Simulation summary

Mo(NMe2)4 adsorbed on amorphous HfO2 with 6.7 OH per nm², not dissociated, surface concentration 0.84E14 cm-2 by HSE06-D3//r2SCAN+rVV10 (remark: not checked against measurements; one small patch, and a learned potential made the glass; at best metastable, as a reacted form is lower in r2SCAN+rVV10) → adsorption energy E_ads (negative = exothermic) -1.37 eV
aqueous [Ru(NH₃)₂(OH)(H₂O)₃]²⁺ ion, octahedral structure, 2S + 1 = 2 by ωB97M-V/SMD//B3LYP-D4 with no outer waters → highest occupied MO energy -9.388 eV, orbital energy of the possibly diffuse LUMO -0.589 eV, solvation energy ΔE_solv in implicit solvent -926.4 kJ/mol, electric dipole moment with respect to the center of mass 9.16 D
a-SiO₂ slab with 4.1 surface OH per nm², methoxo(methyl)bis(methylcyclopentadienyl)hafnium adsorbed on a full inhibitor layer of bis(dimethylamino)dimethylsilane (bound by SiMe2(NMe2)2 + H* → SiC4H12N* + C2H7N; 2.1 per nm²), less one molecule per cell,, 1.45 nm² supercell, gas pressure 10 Pa by transition-state theory on HSE06-D3(BJ)//r2SCAN+rVV10 (remark: not checked against measurements; one patch of a glass that a learned potential made; the reference layer relaxed to a lower form; the slab has a lower form; with estimated vibrations) → log10 θ_mol,eq (fractional, non-reactive) at 250 °C -5.9
clean W(110) single-crystal surface, ordered monolayer of the phosphonic acid C6H6F9O3P (R-PO(OH)2 → RPO3H* + ½ H2, R = 1H,1H,2H,2H-perfluorohexyl), 3.54 molecules/nm², 1 per cell by optB88-vdW on rev-vdW-DF2 geometries (remark: not checked against measurements; noisy by about 0.05 eV) → Φ_bare 5.06 eV
rhombohedral ZnInGaO₄ (R3m), cerium dopant on a gallium site (Ce(Ga)) by DFT (r2SCAN) → d_min(Ce–O), q = +1 2.13 Å, off-center distance of the Ce dopant, charge state +1 0.08 Å
clean TiN(100) surface, C atom (bonded to 3 H and N; one of 3 alike) of intact adsorbed NMe3, adsorption density 0.86 nm⁻² by r2SCAN ΔSCF on r2SCAN+rVV10 geometries (remark: its lab check passed, but had no case like this; the hole is probably overscreened in this small cell) → Fermi-referenced C 1s XPS binding energy calibrated to a single measured peak 287.10 eV
In-Ga-Zn oxide (amorphous, 3:1:1 metal atomic ratio), Zn atom (bonded to 3 O at 1.90 to 1.95 Å), defect-free quenched configuration #1 by DFT (r2SCAN) (remark: such values missed their lab check; a learned potential made the glass) → QCC C_Q for Zn-67 45.1 MHz, electric-field-gradient (EFG) asymmetry η 0.38
Cu₂Cd Laves phase (P6₃/mmc) by DFT (r2SCAN) (remark: not checked against measurements) → PDOS_Cu-s(E_F)/ΣPDOS(E_F) 20 %, Cu p-state weight in the summed PDOS at E_F 28 %, Cu-d fraction of the projected DOS at the Fermi energy 23 %, PDOS_Cd-s(E_F)/ΣPDOS(E_F) 10 %, Cd p-state weight in the summed PDOS at E_F 18 %, Cd-d fraction of the projected DOS at the Fermi energy 1 %
gas-phase dissociation GaMe2(OH) → GaMe2 + OH by ωB97M-V//ωB97X-D3(BJ) (remark: not checked against measurements) → bond strength (BDE, 0 K) 4.64 eV
amorphous MoO3 with 4.1 OH per nm² (a model of molybdenum's native oxide), MoF6 adsorbed, 1.46 nm² cell by HSE06-D3(BJ)//r2SCAN+rVV10 (remark: not checked against measurements; one patch of a glass that a learned potential made) → ΔE_ads for the molecularly adsorbed state (negative = stable) -0.03 eV
Ti segregant at the Σ11 (113)[11̄0] STGB in fcc Ir, solute coverage of one atom per 0.86 nm² by DFT (r2SCAN) (remark: this method missed its lab check) → E_seg,min (from a bulk Ir substitutional site, negative if bound) 0.00 eV
O vacancy near the interface of monoclinic HfO₂ with its (001) face on amorphous SiO₂, 3.4 Å into the monoclinic HfO2 from interface 1, at a site bonded to 3 Hf, Fermi level at the VBM of monoclinic HfO2, against O2 molecules by DFT (r2SCAN) (remark: one site in one model; a nearby site is lower; a lower state of another sort isn't counted; not checked against measurements) → ΔH_f (q = +1) 3.40 eV
reaction Me-amd* + O* → CH3NC(CH3)NCH2* + OH* on Rh(111), Me-amd: N,N'-dimethylacetamidinate by harmonic transition-state theory on optB88-vdW//rev-vdW-DF2 (remark: the same calculation in rev-vdW-DF2 missed its lab check on barriers) → log10(k_f/s⁻¹) at 200 °C, per site at unit coverages 0.8, log10(k_f/s⁻¹) at 300 °C, per site at unit coverages 2.9, log10(k_f/s⁻¹) at 400 °C, per site at unit coverages 4.4, 300 °C reverse rate constant per site at unit coverages, log10(k/s⁻¹) 2.4
wurtzite CoO(0001) with 5.7 bridging OH per nm² (a model of native cobalt oxide), reaction O-H* + HfCl4 → O-HfCl3* + HCl at a full inhibitor layer of acetylacetone (enol) (bound by Hacac + OH* → C5H7O2* + H2O; 2.8 per nm²), 1.40 nm² supercell, gas pressure 10 Pa by transition-state theory on rev-vdW-DF2//r2SCAN+rVV10 (remark: not checked against measurements; from a constrained structure, not a true saddle; the products lie above the transition state; this method nearly closes the oxide's gap; with estimated vibrations) → log10 of the net rate per site in s⁻¹ at 150 °C, for this reaction in the absence of competing ones 4.1, log10 of the net rate per site in s⁻¹ at 250 °C, for this reaction in the absence of competing ones 4.1, log10 of the net rate per site in s⁻¹ at 350 °C, for this reaction in the absence of competing ones 4.1
B in place of one Ti atom 1.3 Å below the Si-terminated C49-TiSi2(021) surface, axes a < c < b, B relaxes off the site by RPBE on rescaled rev-vdW-DF2 geometries (remark: the same calculation in rev-vdW-DF2 missed its lab check on pure metals; the real surface would probably be partly covered by its own adatoms; a host atom moved far off its site; metastable, as a structure with a displaced host atom lies lower; reference state: a host atom moved far off its site) → segregation energy E_seg with respect to the same type of site at a depth of 4.5 Å (negative if this site is favoured) -0.82 eV
In-Ga-Zn oxide (amorphous, 2:3:1 metal atomic ratio), Ga atom (neighbours O at 1.85, 1.86 and 1.86 Å; H at 1.61 Å; nearest metal Ga at 3.08 Å; 1.61 Å from the defect) at an O vacancy holding one H (charge +1; as H on metal; the missing O was bonded to 1 In, 2 Ga and 1 Zn; nearest metals Ga at 2.0 Å, Ga at 2.2 Å, Zn at 2.2 Å, In at 2.6 Å and Ga at 2.9 Å) by r2SCAN ΔSCF (remark: not checked against measurements; a learned potential made the glass; includes a lasting rearrangement of the glass; without the cell's charged background, about 0.2 eV higher per unit of positive charge) → E_B(Ga 2p) − ⟨E_B(Ga 2p, defect-free film)⟩ 0.13 eV
diamond-cubic Ge (Fd3̄m), interstitial arsenic atom (Asᵢ), charge state -1 by DFT (PBEsol) (remark: from a small supercell, whose images affect the defect strongly; the host's gap nearly or wholly closes in this functional) → As–Ge stretching force constant for the 7th nearest Ge atom 0.5 eV/Å²
In-Ga-Zn oxide (amorphous, 1:1:2 metal atomic ratio), In atom (neighbours O at 2.09, 2.13, 2.19, 2.20, 2.23 and 2.29 Å; nearest metal Zn at 2.99 Å; 5.05 Å from the defect) at an O vacancy (charge +1; the missing O was bonded to 1 Ga and 2 Zn; nearest metals Ga at 1.9 Å, Zn at 2.1 Å, Zn at 2.5 Å, Zn at 3.2 Å and Ga at 3.3 Å) by LAK on r2SCAN geometries (remark: not checked against measurements; a learned potential made the glass; the isotropic part lacks core polarization; this form is never the stable one in HSE06) → isotropic hyperfine interaction with the indium-115 nucleus 66.5 MHz, ¹¹⁵In A-tensor principal value (smallest by absolute value) 63.1 MHz, principal value of A(¹¹⁵In) with the second-largest magnitude 63.5 MHz, largest-magnitude principal value of the ¹¹⁵In hyperfine tensor 72.9 MHz
gas-phase reaction BiH2(NEt2) → BiH2(NHEt) + C2H4 by ωB97M-V//PBE0-D3(BJ) (remark: not checked against measurements) → enthalpy of activation at 298 K (one step) 249.1 kJ/mol, single-step barrier height in Gibbs free energy at 298 K and 1 bar 249 kJ/mol, single-step barrier height in Gibbs free energy at 500 K and 1 bar 249 kJ/mol, single-step barrier height in Gibbs free energy at 700 K and 1 bar 249 kJ/mol
extra Ti atom on the surface of free-standing puckered monolayer GeS by hybrid DFT (HSE06) (remark: the same atoms are lower as another defect; such sites, shapes and spins missed their lab check) → Ti height above the top atomic layer in charge state +1 0.89 Å, Bader charge on Ti (q = +1) 1.44 e, spin magnetic moment per supercell, charge state 0 2 Bohr magnetons, shortest Ti–S bond length, charge state 0 2.35 Å, Ti height above the top atomic layer in charge state 0 1.02 Å, Bader charge on Ti (q = 0) 1.22 e
cleavage of the Si–H bond in the SiGe cluster model Si(GeH₃)(SiH₃)₂–H by HF in aqueous solution, 3 added explicit waters, c(etchant) = 1 mol/L, along the associative path by LC-ωPBE-D3(BJ)/SMD//B3LYP-D4 (remark: this method missed its lab check) → free energy of the pre-reaction complex with respect to the isolated reactants at 25 °C 29.6 kJ/mol, free energy of the adduct intermediate relative to the isolated reactants at 25 °C 88.9 kJ/mol, G(TS2) − G(separated reactants) for the Si–H bond-breaking and H-transfer step at 25 °C 92.4 kJ/mol, Gibbs free energy of the product complex relative to the separated reactants at 25 °C -15.5 kJ/mol
the gas-phase reaction Al(CH3)2Cl → Al(CH3)Cl + CH3 by PBE0-D3(BJ) (remark: not checked against measurements) → Δ_rH(298 K) 333.0 kJ/mol, ΔS at 298 K and 1 bar 144 J/(mol K)
single Se atom adsorbed on a suspended 2H-MoSe₂ monolayer by r2SCAN+rVV10 → favored charge state with the Fermi energy at the gap centre 0.00 e
gas-phase dissociative electron attachment e⁻ + SnH2(tBu) → SnH(tBu)⁻ + H by CCSD(T)//ωB97X-D3(BJ) (remark: not checked against measurements) → thermochemical threshold E_th(0 K) 0.90 eV